Simulation summary

PET-OMat-S (machine-learned potential) predicts that Nb substituting for Si in thortveitite (Sc2Si2O7) [C2/m] (1 in 8) has a substitution energy of 1.97 eV.
HSEsol predicts that a neutral Al antisite on the Ru site (next to 6 Al, 6 Ru and 2 Ta) in TaRu5Al4 [P-1, #2] (30-atom cell) has a density of states within about 0.4 eV of the Fermi level of 0.256 states/eV per atom.
r2SCAN+D3(BJ) predicts that a sheet of Nb2Se3 [P3m1] (1 layer) has a formation energy of -0.88 eV per atom.
PBEsol predicts that Zr8Cu(001) [I4/mmm, #139] (6.3 Å film) has a density of states within about 0.2 eV of the Fermi level of 1.367 states/eV per atom.
DD-r2SCANH gives SrGa2S4 [I422] an onset of strong absorption (10 per μm) of 5.309 eV, a reflectance at 589 nm of 14.10 %, a refractive index at 589 nm of 2.203, an extinction coefficient at 589 nm of 0.000, a refractive index at 193 nm of 3.043 and an extinction coefficient at 193 nm of 1.140.
PBEsol gives TiNbSb [I4mm] an elastic constant C13 of 92.76 GPa, an elastic constant C33 of 311.4 GPa, an elastic constant C44 of 82.00 GPa, a Poisson's ratio (Hill average) of 0.268, a longitudinal speed of sound in a polycrystal of 5.714 km/s and a transverse speed of sound in a polycrystal of 3.218 km/s.
r²SCAN predicts that YAsS [Pnma, #62] has a bulk modulus of 88 GPa.
r2SCAN+D3(BJ)-ATM predicts that As substituting for Cd in stannite Cu2CdSiTe4 [I-42m] (1 in 4) (remark: doubtful) has a net spin moment of the cell of 0.111 μB and a largest spin moment on one atom of 0.040 μB.
r2SCAN+SOC predicts that Hf3Ti2TaN6 [C2/m, #12] has a theoretical band gap of 0.00 eV.
r²SCAN predicts that a Ni substitutional on Rh in C15 LuRh2 [Fd-3m, #227] (1 in 16) has a density of states within about 0.4 eV of the Fermi level of 0.693 states/eV per atom.
HSE12s predicts that Ni8SnAs2(001) [P-1, #2] (18.0 Å film) has a work function of 4.95 eV.
B3LYP+SOC predicts that a neutral Zn-on-Mg antisite (site 1 of 2) in Mg2Zn4SSe5 [P3m1] (48-atom cell) has a theoretical widest gap near the Fermi level of 2.770 eV and a theoretical gap between filled and empty levels of 2.770 eV.
r²SCAN predicts that a neutral P monovacancy in Pt4InP [P4/mmm, #123] (24-atom cell) has a density of states within about 0.4 eV of the Fermi level of 0.400 states/eV per atom.
MS2 gives a Sb substitutional on Te (next to 6 Pb) in Pb3SnSe2Te2 [R3m, #160] (1 in 8) (remark: doubtful: it includes the strain energy of another functional's geometry) a substitution energy of 1.20 eV.
LDA gives Cu4Zn3Al2(10-10) [P-3m1, #164] (10.8 Å film) a density of states within about 0.2 eV of the Fermi level of 0.316 states/eV per atom.
HSE06 gives Si substituting for In in Fr2LiInCl6 [Fm-3m] (1 in 4) a theoretical widest gap near the Fermi level of 2.783 eV, a theoretical gap between filled and empty levels of 0.833 eV, a net spin moment of the cell of 1 μB and a largest spin moment on one atom of 0.282 μB.
HSE06 gives La3O4At [P4/mmm, #123] a theoretical widest gap near the Fermi level of 3.892 eV and a theoretical gap between filled and empty levels of 3.892 eV.
PBEsol gives the neutral Pd self-interstitial in Pd3AuSn2Sb6 [R-3, #148] (24-atom cell, from the pure elements) a formation energy of 0.39 eV.
r²SCAN gives a Zn substitutional on Au in CsCl-type caesium auride (1 in 16) a lattice constant a of 4.293 Å, a mean distance from the doped site to its 8 nearest neighbours of 3.848 Å and a change in volume per atom of 1.007 %.
MGGAC predicts that LaRuPdSi2(100) [I-4m2, #119] (8.2 Å film) has a theoretical band gap of 0.00 eV.
r²SCAN gives a neutral Nb monovacancy (site 1 of 2) in Nb2TiSiC4 [P3m1, #156] (32-atom cell, from the pure elements) a formation energy of 3.89 eV.
PBEsol predicts that Pb2TaRuO6 [R-3, #148] has a bulk modulus of 197 GPa.
PBEsol predicts that Z-phase TaCrN(100) (4.5 Å film) (remark: doubtful) has a magnetic moment of 0.37 μB per atom.
MACE-MPA-0 (machine-learned potential) predicts that a neutral Bi antisite on the Te site (site 3 of 4) in MnBi2Te4 [P-1, #2] (28-atom cell, from the pure elements) (remark: not the ground state) has a formation energy of 0.72 eV.
PET-OMat-S (machine-learned potential) predicts that Ti2CoGa3 [P63/mmc, #194] (remark: without LO-TO splitting) has a highest zone-center phonon of 347 cm⁻¹.
HSE06 gives corundum-type vanadium trioxide(10-11) [R-3c, #167] (7.9 Å film) (remark: doubtful: the cells may be in different spin or electronic states, so their differences needn't come from the stated change) a magnetic moment of 0.60 μB per atom.
AM05 gives the (100) surface of Nb5Bi [Cmmm] (4.6 Å film) (remark: doubtful) a density of states within about 0.2 eV of the Fermi level of 0.851 states/eV per atom.
mBEEF gives Mg3Zr4(0001) [P63/m, #176] (5.0 Å film) a theoretical band gap of 0.00 eV.
vdW-DF gives Zr2Ni2Sn(100) [P42/mnm, #136] (14.0 Å film) a work function of 3.22 eV.
LDA predicts that YIrZn(100) [Cmcm, #63] (4.1 Å film) has a density of states within about 0.2 eV of the Fermi level of 0.425 states/eV per atom.
HSE06 gives a thin film exposing the (100) face of ordered In0.25Ga0.75 (about 8 Å thick ({110} on the underlying tetragonal axes), with Zn for the outermost Ga) a work function of 4.23 eV.
LDA predicts that a neutral Se vacancy in a sheet of ZrTiSe2Te2 (36-atom cell) has a work function of 5.12 eV.